Formula, Symmetry, Theory, V/N [Å^3/atom]
Cd3PBrI2, Pm, MS-PBEl, 37.5